Simulation summary

According to HSE06, a (0001)-oriented CaSn2Bi2 surface (space group #166) (slab thickness = 8.9 Å) (remark: doubtful: it includes the strain energy of another functional's geometry) has a surface energy σ of 0.2 J/m².
At the HSE06 level, the (110) surface of Fe3Co2Pt4Ni (space group Pmm2) (8.6 Å film) (remark: doubtful: it includes the strain energy of another functional's geometry) shows a surface energy σ of 1.7 J/m².
According to LDA, a (101)-oriented YCu4Al2 surface (space group #139) (slab thickness = 11.9 Å) (remark: doubtful: it includes the strain energy of another functional's geometry) has a surface energy σ of 1.7 J/m².
At the PET-OMAD-S (machine-learned potential) level, a (110)-oriented TiRh8 surface (space group #139) (slab thickness = 5.7 Å) shows a surface energy σ of 2.3 J/m².